Simulation summary

1. an O vacancy near the interface of nitrided SiO2 on 4H-SiC(11-20), 3.4 Å into the amorphous SiO2 from interface 1, at a site bonded to 2 Si: HSE06 (remark: one site in one model) total spin moment in charge state +2 0.00 Bohr magnetons, nearest Si–Si spacing across the vacancy for q = +2 4.52 Å
2. an O vacancy with added NH near the interface of Al2O3 on GaN(0001), 0.8 Å into the amorphous Al2O3 from interface 1, the Ga face, (0001), of GaN against Al2O3: HSE06 (remark: one site in one model) total spin moment in charge state 0 0.00 Bohr magnetons
3. Fe on Te's site in free-standing monolayer 2H-MoTe2: HSE06 (remark: may be a broken-symmetry spin state; such sites, shapes and spins missed their lab check) N_↑ − N_↓ (q = 0) 4 Bohr magnetons
4. O vacancy plus H close to the interface between Al<sub>2</sub>O<sub>3</sub> and the cation-terminated (001) face of In<sub>0.5</sub>Ga<sub>0.5</sub>As, 0.1 Å into In<sub>0.5</sub>Ga<sub>0.5</sub>As from interface 1 (cation-terminated top (001) face of In<sub>0.5</sub>Ga<sub>0.5</sub>As, in contact with Al<sub>2</sub>O<sub>3</sub>): HSE06 (remark: one site in one model; the passivant doesn't stay bonded at the defect) total spin moment in charge state 0 1 Bohr magnetons, shortest bond length of the H atom, to O, charge state 0 0.974 Å, IAO partial charge on H (charge state 0) 0.36 e, Hirshfeld spin moment of the In atom carrying the most spin, charge state 0 0.36 Bohr magnetons
5. an N dangling bond (backed by two Al and one Ga) with added F near the interface of Si3N4 on the polar faces of Al0.25Ga0.75N, 1.0 Å into the Al0.25Ga0.75N from interface 2, the N face, (000-1), of Al0.25Ga0.75N against Si3N4: HSE06 (remark: one site in one model; the passivant doesn't stay bonded at the defect; the defect moves or rebonds away from this site; its depth differs with its charge) total spin moment in charge state -1 1 Bohr magnetons, shortest bond length of the F atom, to Al, charge state -1 1.749 Å, IAO partial charge on F (charge state -1) -0.60 e, Hirshfeld spin moment of the N atom carrying the most spin, charge state -1 0.69 Bohr magnetons
6. interstitial hydrogen near the SiO<sub>2</sub>-on-Si<sub>0.75</sub>Ge<sub>0.25</sub>(001) interface, Si<sub>0.75</sub>Ge<sub>0.25</sub> strained to Si, 0.6 Å from interface 1 in a-SiO<sub>2</sub>, bonded to 1 Si for q = +1 and to 1 Si for q = -1: HSE06 (remark: one site in one model) total spin moment in charge state +1 0.00 Bohr magnetons, shortest bond length of the H atom, to Si, charge state +1 1.465 Å, IAO partial charge on H (charge state +1) -0.10 e
7. O vacancy with added NH near the interface of HfO2/SiO2 on Si(001) (model 2), 0.0 Å deep in Si, interface 1, top SiO<sub>2</sub>/Si(001) interface: HSE06 (remark: one site in one model; the passivant doesn't stay bonded at the defect) total spin moment in charge state +1 1 Bohr magnetons, Hirshfeld spin moment of the N atom carrying the most spin, charge state +1 0.15 Bohr magnetons
8. Si-on-Hf substitutional defect near the amorphous HfO<sub>2</sub>/amorphous SiO<sub>2</sub> heterointerface, site in the amorphous HfO<sub>2</sub> film, 0.3 Å off interface 2, CN = 7 (O): HSE06 (remark: one site in one model) total spin moment in charge state -2 0.00 Bohr magnetons, shortest bond length of the Si atom, to O, charge state -2 1.811 Å, IAO partial charge on Si (charge state -2) 0.83 e
9. Si vacancy near the interface of Al<sub>2</sub>O<sub>3</sub> on the (0001) face of 4H-SiC, z = 5.9 Å on the 4H-SiC side of interface 1 (Si-face (0001) 4H-SiC against Al<sub>2</sub>O<sub>3</sub>), bonded to 4 C atoms: HSE06 (remark: one site in one model) total spin moment in charge state -2 2 Bohr magnetons, nearest C–C spacing across the vacancy for q = -2 3.34 Å, Hirshfeld spin moment of the C atom carrying the most spin, charge state -2 0.54 Bohr magnetons
10. substitutional N on the O site near the interface of SiO<sub>2</sub> on the polar faces of Al<sub>0.25</sub>Ga<sub>0.75</sub>N, 1.2 Å into amorphous SiO<sub>2</sub> from interface 2 (N face, (000-1), of Al<sub>0.25</sub>Ga<sub>0.75</sub>N), site bonded to 2 Si: HSE06 (remark: one site in one model) total spin moment in charge state +2 1 Bohr magnetons, d(N–N), shortest bond of the N atom, q = +2 1.370 Å, IAO partial charge on N (charge state +2) -0.44 e, Hirshfeld spin moment of the N atom carrying the most spin, charge state +2 0.50 Bohr magnetons
11. free-standing graphene sheet with one Se atom on it and a V<sub>6</sub> pore (one missing hexagon) whose 6 edge atoms are replaced by O, at the maximum of the minimum-energy path through the sheet: RPBE-D3(0) on r2SCAN+rVV10 geometries M<sub>tot</sub> (spin) 2 Bohr magnetons
12. one molecule of NO on freestanding holey graphene with one carbon hexagon removed and the 6 C atoms bordering the hole exchanged for O, in its physisorption well on the way out: HSE06-D3(BJ) on r2SCAN+rVV10 geometries M<sub>tot</sub> (spin) 1 Bohr magnetons
13. Zn on Si's site near the interface of pseudomorphic Si0.75Ge0.25 on Si(001), in Si<sub>0.75</sub>Ge<sub>0.25</sub>, 2.0 Å from interface 1, bonded to 4 Si atoms: HSE06 (remark: one site in one model) total spin moment in charge state 0 0.00 Bohr magnetons, shortest bond length of the Zn atom, to Si, charge state 0 2.362 Å, IAO partial charge on Zn (charge state 0) 1.22 e
14. freestanding 1T-HfS<sub>2</sub> monolayer with one Li adatom: HSE06 (remark: a carrier spreads over the cell; such sites, shapes and spins missed their lab check) N_↑ − N_↓ (q = 0) 1 Bohr magnetons, shortest Li–S bond length, charge state 0 2.39 Å, Li height above the top atomic layer in charge state 0 1.20 Å, Bader charge on Li (q = 0) 0.90 e
15. O vacancy with added Cl near the Si<sub>4</sub>O<sub>5</sub>N<sub>2</sub>/Si(001) interface, depth in a-Si<sub>4</sub>O<sub>5</sub>N<sub>2</sub> = 0.3 Å, relative to interface 1: HSE06 (remark: one site in one model) total spin moment in charge state +1 0.00 Bohr magnetons, shortest bond length of the Cl atom, to Si, charge state +1 2.109 Å, IAO partial charge on Cl (charge state +1) -0.12 e
16. Fe-on-Ga substitutional defect near the amorphous Al<sub>2</sub>O<sub>3</sub>/amorphous InGaZnO<sub>4</sub> heterointerface, site in the amorphous InGaZnO<sub>4</sub> film, 0.4 Å off interface 2, CN = 5 (O): HSE06 (remark: one site in one model) total spin moment in charge state 0 5 Bohr magnetons, shortest bond length of the Fe atom, to O, charge state 0 1.869 Å, IAO partial charge on Fe (charge state 0) 1.81 e, Hirshfeld spin moment of the Fe atom carrying the most spin, charge state 0 4.19 Bohr magnetons
17. structural model 3 of the Si(001)/SiO<sub>2</sub> interface, Si dangling bond (backed by three Si, a centre of the Pb family) with As in place of the Si near the interface, located in Si, interface 1 at a distance of 0.9 Å: HSE06 (remark: one site in one model) total spin moment in charge state 0 0.00 Bohr magnetons, shortest bond length of the As atom, to Si, charge state 0 2.343 Å, IAO partial charge on As (charge state 0) -0.20 e
18. O vacancy near the amorphous-Al<sub>2</sub>O<sub>3</sub>/bixbyite-In<sub>2</sub>O<sub>3</sub>(001) interface, 7.2 Å deep on the bixbyite In<sub>2</sub>O<sub>3</sub> side of interface 2, site bound to 4 In: HSE06 (remark: one site in one model) total spin moment in charge state +2 0.00 Bohr magnetons, nearest In–In spacing across the vacancy for q = +2 3.57 Å
19. interstitial H near the a-ZrO<sub>2</sub>/a-Al<sub>2</sub>O<sub>3</sub> interface, site in a-ZrO<sub>2</sub> at 4.2 Å from interface no. 2, bound to 1 O in the +1 state and to 2 Zr in the -2 state: HSE06 (remark: one site in one model) total spin moment in charge state -2 1 Bohr magnetons, shortest bond length of the H atom, to Zr, charge state -2 1.978 Å, IAO partial charge on H (charge state -2) -0.28 e, Hirshfeld spin moment of the Zr atom carrying the most spin, charge state -2 0.42 Bohr magnetons
20. near-interface P vacancy in a pseudomorphic In<sub>0.5</sub>Ga<sub>0.5</sub>As/InP(001) heterostructure, in InP, 2.3 Å from interface 1, bonded to 4 In atoms: HSE06 (remark: one site in one model) total spin moment in charge state +1 0.00 Bohr magnetons, nearest In–In spacing across the vacancy for q = +1 3.23 Å
21. Sn-on-Zn substitutional defect near the amorphous Al<sub>2</sub>O<sub>3</sub>/amorphous InGaZn<sub>4</sub>O<sub>7</sub> heterointerface, site in the amorphous Al<sub>2</sub>O<sub>3</sub> film, 0.3 Å off interface 2, CN = 3 (O): HSE06 (remark: one site in one model) total spin moment in charge state +2 0.00 Bohr magnetons, shortest bond length of the Sn atom, to O, charge state +2 2.015 Å, IAO partial charge on Sn (charge state +2) 1.80 e